1. bare Rh(111), F atom (bonded to 3 Rh of the surface; one of 2 alike) of reacted ClF3 (split into Cl (on Rh) and 3 × F (on Rh)), coverage 1.01 per nm²: PBEsol ΔSCF on r2SCAN+rVV10 geometries (remark: not checked against measurements; other products may be lower) F 1s core-electron binding energy (CEBE) shift, with the work function of the surface without adsorbate added, vs. the mean CEBE of the inequivalent F atoms attached to Cl in an isolated ClF₃ molecule -5.10 eV
2. clean α-Al₂O₃(0001), F atom (in C5HF6O2; bonded to C; one of 6 alike) of reacted hexafluoroacetylacetone (enol) (split into C5HF6O2 (on Al) and H (on O)), adsorbed at an areal density of 0.73/nm²: r2SCAN ΔSCF on r2SCAN+rVV10 geometries (remark: not checked against measurements; other products may be lower) shift in fluorine 1s binding energy from that of fluorine bonded to carbon in Hhfac vapor at 1.34 Å from the neighboring heavy atom -0.63 eV, initial-state part of the F 1s shift (relative to F bonded to C in gaseous Hhfac, 1.34 Å from its heavy neighbour) 0.12 eV, final-state (screening) part of the F 1s shift (relative to F bonded to C in gaseous Hhfac, 1.34 Å from its heavy neighbour) -0.75 eV
3. α-cristobalite SiO₂ (101) with silanol number αOH = 4.9 nm⁻² (single silanols), F atom (bonded to B; F-B 1.34 Å) of intact adsorbed BF3, adsorbed at an areal density of 0.61/nm²: HSE06 ΔSCF on r2SCAN+rVV10 geometries (remark: not checked against measurements) F 1s BE shift (reference: F attached to B in BF₃ vapor) -2.64 eV
4. Mo(110) slab with a p(2×1) array of O adatoms in threefold-coordinated hollows (½ monolayer), F atom (bonded to Mo, and to 2 Mo of the surface; one of 2 alike) of intact adsorbed MoF6, adsorbed at an areal density of 0.89/nm²: r2SCAN ΔSCF on r2SCAN+rVV10 geometries (remark: not checked against measurements; partly dissociated, with a bond stretched by over 18%; at best metastable, as a reacted form is lower; a bond of the surface opens) F 1s core-electron binding energy shift (ΔCEBE) relative to F bound to Mo in an isolated MoF₆ molecule once the adsorbate-free substrate's work function is added -3.44 eV, F 1s CLS in the initial-state approximation, relative to F bonded to Mo in gas-phase MoF₆, after addition of the adsorbate-free slab's work function -0.88 eV, core-hole screening part of the F 1s CLS relative to F bonded to Mo in an isolated MoF₆ molecule, with the pre-adsorption surface work function added to the binding energy -2.56 eV